Simulation summary

NbAs₂ (niobium arsenide) (C2/m), +1.5% biaxial strain in the (001) plane by PBEsol => lowest optical phonon at the zone centre (negative if imaginary) 130.3 cm⁻¹
intermetallic Nb₃Mo₄Cu (I4/mmm) by MACE-MPA-0 (machine-learned potential) => lowest optical phonon at the zone centre (negative if imaginary) 109.4 cm⁻¹